First-principles data

Task: estimate the DFT-r2SCAN result for orthorhombic dipotassium ditelluride (KTe) (space group Pbam) (-1.6% biaxial strain parallel to (001)) (remark: doubtful).
Answer: εs 12.3

Task: estimate the DFT-PBEsol result for trigonal HgBe7S5Se3 (space group P3m1) (remark: doubtful).
Answer: εs 9.2

Q: What does DFT-PBEsol give for monoclinic Na2HOBr (space group P21/m)?
A: The εs is 7.3.

Q: What does DFT-PBEsol give for orthorhombic CdZn2Se2Te (space group Cmc21) (remark: doubtful)?
A: The εs is 11.0.